Simulation summary

When ordered Na0.75Li0.25I [P-43m, No. 215] is calculated with MACE-MPA-0 (machine-learned potential), the modulus of rigidity (Hill average) is 2.56 GPa, the VRH Young's modulus is 7.21 GPa, the stiffness matrix element C11 is 15.35 GPa, the stiffness matrix element C12 is 11.75 GPa, the stiffness matrix element C44 is 3.25 GPa and the ν_VRH is 0.407.